CHC adsorbed on Ir(111) was studied in r²SCAN+rVV10//rev-vdW-DF2 (remark: the same calculation in rev-vdW-DF2 missed its lab check), where its reaction energy of formation from gaseous CH₄ and gaseous H₂ equals 2.61 eV. An O atom (bonded to 3 In and 1 Zn; 3.17 Å from the defect) at an O vacancy (charge 0; the missing O was bonded to 3 In and 1 Zn; nearest metals In at 1.8 Å, In at 2.0 Å, Zn at 2.1 Å, In at 2.6 Å and Ga at 3.3 Å) in amorphous mixed oxide of indium, gallium and zinc in the atomic proportions 2:1:1 was studied in LAK on r²SCAN geometries (remark: such values missed their lab check; a learned potential made the glass), where its C_Q(¹⁷O) equals 1.93 MHz. Ta3B4 in Immm was studied in rev-vdW-DF2 (remark: not checked against measurements), where its free energy of formation at 200 °C from harmonic phonons equals -0.765 eV atom⁻¹, its free energy of formation at 300 °C from harmonic phonons equals -0.762 eV atom⁻¹ and its free energy of formation at 400 °C from harmonic phonons equals -0.759 eV atom⁻¹. HF adsorbed on Si/Ti-terminated Ti5Si3(0001) was studied in rev-vdW-DF2 (remark: this method missed its lab check; the program warned about an electronic state), where its adsorption energy, with more negative values meaning stronger binding equals -0.55 eV. Within transition-state theory on ωB97M(2)//PBE0-D3(BJ) with Lindemann falloff, the gas-phase reaction Al(CH3CH(CH2)CH3)2(dmap) → AlH(CH3CH(CH2)CH3)(dmap) + CH3C(CH2)CH3 (dmap: 1-dimethylamino-2-propoxide) (remark: the same calculation in ωB97M-V missed its lab check on main-group rates) is found to have a base-10 logarithm of the reaction rate constant in s⁻¹ at 300 °C in N₂ at 100 Pa of -3.3. the dissociative attachment process e + SiCl₂(NH₂) → Cl⁻ + SiCl(NH₂) in the gas phase was studied in CCSD(T)//ωB97X-D3(BJ) (remark: not checked against measurements), where its thermochemical threshold at 0 K equals -0.88 eV. Within rev-vdW-DF2, SiBr₂Cl₂(ads) on the mixed Mo–Si termination of tetragonal MoSi₂(110) is found to have a ΔZPE of adsorption of -0.02 eV, a net Bader charge of the adsorbate of -0.85 e, a ΔΦ upon adsorption (1 adsorbate per 1.25 nm²) of 0.60 eV and a top harmonic vibrational frequency of the adsorbed species of 494 cm^-1. A Zn monovacancy neighboring substitutional W on the In site in monoclinic InGaZnO₄ (indium gallium zinc oxide) in P2/m (ordered cation arrangement, most stable geometry at each charge q) was studied in DD-r²SCAN (remark: the supercell may bias an open shell's anisotropy; not checked against measurements), where its lowest principal value of the force dipole tensor at defect charge q = +2, Fermi level at the top of the valence band (positive when it dilates the crystal) equals -11.3 eV, its median eigenvalue of Pij for q = +2 and EF = Ev (positive = lattice expansion) equals -1.0 eV and its P1 in the +2 charge state for EF = Ev (elastic dipole principal values ordered P1 ≥ P2 ≥ P3, positive for dilatation of the crystal) equals 8.0 eV. An N atom (bonded to 3 Ga at 1.88 Å; 5.6 Å from the defect's centre; 0.8 Å into the Al0.25Ga0.75N from the interface at the N face (000-1) of Al0.25Ga0.75N) at an N vacancy (charge -1; 2.3 Å into the amorphous Si3N4 from the interface at the N face (000-1) of Al0.25Ga0.75N) in a stack of Si₃N₄/Al₀.₂₅Ga₀.₇₅N stack with interfaces on the polar Al₀.₂₅Ga₀.₇₅N faces was studied in PBEsol ΔSCF on HSE06 geometries (remark: atoms' shifts narrowly missed their lab check; one small model of the interface; includes a wider rearrangement of the stack; a bond of the stack has broken), where its ΔEB(N 1s) relative to the same atom in the defect-free system equals -0.16 eV, its initial-state component of the N 1s CLS vs. the same atom in the defect-free cell equals -0.18 eV and its N 1s chemical shift due to final-state effects, relative to the same atom in the defect-free system equals 0.02 eV. planar-constrained hexagonal h-Al₀.₆₇Sc₀.₃₃N with 12.5% of the cations replaced by B (zero stress, one Al₂₆Sc₁₆B₆N₄₈ special quasirandom structure (SQS)) was studied in r²SCAN (remark: the same calculation in HSE06 missed its lab check), where its calculated bandgap (counting any defect levels) equals 2.00 eV. the Mo(110)/w-Al₀.₆₇Sc₀.₃₃N(0001)/Mo(110) capacitor in short circuit (bcc molybdenum constrained to the film's in-plane cell, ordered alloy 10 cationic layers thick with minority cations along zigzag chains, one domain, sharp interfaces) was studied in LDA on r²SCAN+rVV10 geometries (remark: the same calculation in HSE06 missed its lab check), where its electron injection barrier at the electrode from which the polarization points away equals 0.76 eV, its n-type SBH (polarization into the interface) equals 1.12 eV, its depth of the valence-band maximum below the electrode Fermi level (P away from the interface) equals 2.03 eV and its depth of the valence-band maximum below the electrode Fermi level (P toward the interface) equals 1.68 eV. Within GGA-PBEsol, zinc-doped ZrO₂ in the polar Pca2_1 phase, Zn on 6.25% of cation sites with compensating V_O on 3.12% of O sites (zero external stress, one special quasi-random Zr₃₀Zn₂O₆₂ cell, domain-wall-free switching with interchange of the spacer and polar layers) (remark: not checked against measurements) is found to have an activation barrier for ferroelectric switching of 26.8 meV per formula unit, an E_reversed − E_initial (dopants fixed in place) of 24.3 meV per formula unit and a spontaneous polarization Ps (half the switched charge along c) of 42.3 μC cm⁻². The coherent twin interface on the (112) plane in cubic Nb (columbium) in Im3̄m (after a lateral shift from the ideal structure, 2% in-plane biaxial compressive strain) was studied in PBEsol on r²SCAN geometries (remark: not checked against measurements), where its fault energy per unit area equals 282 mJ/m². a free-standing (001) slab of polar orthorhombic (Pca21) Hf₀.₅Zr₀.₅O₂ with 6 cation layers (polar along c, alternating Hf/Zr cation planes, 26 Å² surface cell with 2 H₂O added per face, faces named after the polarization direction as cut) was studied in PBEsol on r²SCAN+rVV10 geometries (remark: the same calculation in r2SCAN+rVV10 missed its lab check; the film left that phase as it relaxed, and what it became depends on the search; rough, as the bare film leaves this phase), where its average adsorption energy E_ads per H₂O molecule, referenced to the clean slab (negative if favourable) equals -1.561 eV. An O atom (bonded to 2 In and 1 Ga; 2.90 Å from the defect) at an O vacancy (charge +2; the missing O was bonded to 1 In, 1 Ga and 1 Zn; nearest metals In at 2.8 Å, Zn at 2.9 Å, Ga at 3.1 Å, In at 3.3 Å and Ga at 3.5 Å) in amorphous mixed oxide of indium, gallium and zinc in the atomic proportions 2:3:1 was studied in HSE06 on r²SCAN geometries (remark: such values missed their lab check; a learned potential made the glass; includes a lasting rearrangement of the glass), where its C_Q(¹⁷O) equals 5.35 MHz. Within HSE, the H interstitial neighboring substitutional Nb on the Mo site in 2H-moly disulfide (2H phase, experimental lattice parameters, 0 charge state, Cs symmetry) (remark: the structure may be metastable in r2SCAN) is found to have a H–S bond length at the defect of 1.355 Å. A Ga atom (bonded to 5 O; 3.88 Å from the defect) at interstitial H (charge +1; as a hydroxyl; nearest metals Ga at 2.4 Å, Ga at 2.5 Å, Ga at 2.5 Å, Ga at 2.7 Å and Ga at 2.8 Å) in Ga₂O₃ in the amorphous phase was studied in r²SCAN (remark: not checked against measurements; a learned potential made the glass; without the cell's charged background, about 0.2 eV higher per unit of positive charge; with the core hole its sign may differ), where its initial-state Ga 1s core-level binding energy shift relative to the Ga average in the defect-free film equals -0.15 eV and its Ga 1s binding energy shift in the initial-state approximation, relative to the same atom without the defect equals 0.00 eV. a vacancy of O at the 180° domain wall on (100) in polar orthorhombic (Pca21) ZrO2 (with the tetragonal pattern reversed and the polar layers in register, charge +2, defect at (0.25, 0.75, 0.25) of the non-polar parent's cell, 3-fold O site, one defect per 51 Å² of wall) was studied in PBEsol on r²SCAN+rVV10 geometries (remark: not checked against measurements; uncorrected for its images' field, which can attract the wall), where its magnitude of the energy change of the defect from one domain to the other equals 0.002 eV. Within LAK on r²SCAN geometries, a Zn atom (bonded to 4 O; 3.71 Å from the defect) at interstitial H (charge +1; as a hydroxyl; nearest metals Zn at 2.4 Å, Zn at 2.6 Å, Zn at 2.9 Å, In at 2.9 Å and In at 3.4 Å) in amorphous mixed oxide of indium, gallium and zinc in the atomic proportions 1:1:2 (remark: such values missed their lab check; a learned potential made the glass) is found to have a nuclear quadrupole coupling constant C_Q of ⁶⁷Zn of 27.0 MHz. Within rev-vdW-DF2, CH₃OH* + O* -> CH₃O* + OH* on W (110) is found to have a length of the breaking O-H bond in the transition state of 1.22 Å, a dTS(H-O), forming bond of 1.19 Å, a ν_imag of the transition state (magnitude, slab frozen) of 744 cm^-1, a Q_ads^TS (Bader, net) of -1.20 e and a zero-point vibrational energy correction to the forward reaction barrier of -0.12 eV. Within ωB97M-V/SMD//B3LYP-D4, the first intermediate in the aqueous cleavage of the Si-N bond of Si(NHSiH3)(NH2)2-NH2 (a cluster model of silicon nitride) by F⁻ (3 further explicit waters, etchant at 1 mol/L, associative path; at this point: adduct) is found to have a Si–N(leaving group) Wiberg bond index of 0.61, an IAO charge on the central Si atom of 1.74 e, a partial charge on the leaving nitrogen from intrinsic atomic orbital analysis of -1.01 e and a Wiberg bond index of the newly formed Si–F bond of 0.40. the gas-phase dissociative ionization e⁻ + C2H5 → CH3CH + H⁺ + 2 e⁻ (parent molecule: ethyl radical) was studied in PBE0-D3(BJ)//ωB97X-D3(BJ) (remark: not checked against measurements; a ground state's spin is unsure), where its thermochemical threshold at 0 K equals 18.12 eV. Within GGA-PBEsol, a single adatom of Co on the Ru(0001) substrate capped with one pseudomorphic Au layer (remark: the same calculation in r2SCAN+rVV10 missed its lab check on metal adatoms; the added element's arrangement is assumed) is found to have an adatom binding energy relative to the free atom (negative = bound) of -2.951 eV. Within scalar-relativistic ωB97M-V, a pair of neutral Li and Be atoms in vacuum (most stable electronic state found, E = 0 for the dissociated atoms) (remark: not checked against measurements) is found to have an interaction potential at an internuclear distance of 1.2 Å of 5.800 eV, an interaction potential at an internuclear distance of 1.3 Å of 4.422 eV, an interaction potential at an internuclear distance of 1.4 Å of 3.299 eV, an interaction potential at an internuclear distance of 1.5 Å of 2.410 eV, an interaction potential at an internuclear distance of 1.6 Å of 1.727 eV and an interaction potential at an internuclear distance of 1.8 Å of 0.853 eV. Within r²SCAN, N on O's site in amorphous In-Ga-Zn oxide (In:Ga:Zn = 1:3:2) (at an O site originally bonded to Ga at 1.85 Å, In at 2.06 Å, In at 2.12 Å, Zn at 2.47 Å) (remark: a learned potential made the glass; not checked against measurements, and a related check on crystals missed; one site in one model) is found to have an energy change on filling the oxygen vacancy from ½N₂ (charge 0 before and -1 after, Fermi level at the conduction band edge, negative if favourable) of 0.34 eV and an energy change on filling the oxygen vacancy from ½N₂ (charge +2 before and -1 after, Fermi level at the conduction band edge, negative if favourable) of -0.18 eV. an unsupported (1̄11) nanosheet comprising 5 cationic layers of m-HfO₂ (P21/c) (bare 2×1 slab) was studied in r²SCAN+rVV10 (remark: not checked against measurements), where its surface stress component parallel to the 13.39 Å lattice vector (positive = tensile) equals 3.96 N/m, its in-plane surface stress normal to the 13.39 Å lattice vector (positive = tensile) equals 2.45 N/m and its magnitude of the surface stress fxy (x along the 13.39 Å cell edge) equals 0.09 N/m. the gas-phase dissociative electron attachment e⁻ + GaMeI → GaI⁻ + CH3 was studied in B2GP-PLYP-D3(BJ)//ωB97X-D3(BJ) (remark: not checked against measurements), where its thermochemical threshold at 0 K equals 0.44 eV. perovskite-structured SrTiO₃ (film orientation: (001), biaxial strain: -1%, SG: I4cm, axes: pseudocubic, a ≤ b) was studied in r²SCAN+rVV10 (remark: this method missed its lab check; functionals disagree on how polar it is; the cell is polar, so this may be a frozen ferroelectric's response; r2SCAN+rVV10 missed a lab check of how strain shifts anatase's soft mode; omits the quantum motion that keeps real SrTiO3 non-polar), where its soft-mode frequency along the a axis equals 108 cm^-1, its soft phonon frequency for polarization along b equals 108 cm^-1, its soft-mode frequency (E ∥ c) equals 113 cm^-1, its Δε_soft/ε_ion along a equals 0.89, its proportion of the ionic dielectric response along b arising from the soft phonon equals 0.89 and its relative weight of the soft mode in the phonon part of the permittivity (E ∥ c) equals 0.29. An O atom (in C8H8O2Ru; bonded to C; accepting an H bond from O; one of 2 alike) of the adsorbed product of the step Ru(chd)(CO)3 → Ru(chd)(CO)2* + CO (chd = 1,3-cyclohexadiene) on α-cristobalite SiO₂(101) with 4.9 Q³ silanols/nm² (surface concentration Γ = 0.61 nm⁻²) was studied in HSE06 ΔSCF on r²SCAN+rVV10 geometries (remark: its lab check passed, but had no case like this; the product may have lower forms), where its BE(O 1s) relative to E_vac of the surface prior to adsorption (single-line experimental calibration) equals 538.27 eV and its O 1s core-level shift with respect to the substrate line equals 0.32 eV. the surface reaction ZnCl(ads) → Zn(ads) + Cl(ads) on Rh(111) was studied in r²SCAN+rVV10//rev-vdW-DF2 (remark: this method puts whole depositions too far uphill; the slab's lower magnetic state isn't used), where its ΔE_rxn (species adsorbed separately) equals -0.23 eV. Within PBEsol on r²SCAN geometries, substitutional W on the Ti site in orthorhombic TiSi₂ (titanium disilicide) in Fddd (remark: not checked against measurements) is found to have a W impurity formation energy, referenced to bulk W and bulk Ti of 0.52 eV. (111) cleavage through a layer of substitutional As on Al sites in cubic Al (aluminium) in Fm3̄m (arsenic sheet concentration 3.63/nm², equivalent to 1 in every 4 primitive planar cells, neutral supercell, to be split at an interlayer distance of 2.30 Å, As in the still intact crystal) was studied in r²SCAN, where its q_Bader(As) equals -1.58 e, its shortest As-Al interatomic distance equals 2.82 Å and its expansion perpendicular to the sheet equals 0.00 Å.